Computed values

r2SCAN predicts that AgAu₅Ga [P4/mmm] has a formation energy from the elements of -0.09 eV/atom. r2SCAN gives V8CrMn2 [C2/m] a formation energy from the elements of -0.04 eV/atom. r2SCAN gives Ni4Al [Imma] a formation energy from the elements of -0.26 eV/atom. r2SCAN predicts that NaLi2Sc3S6 [C2/m] has a formation energy from the elements of -2.01 eV/atom.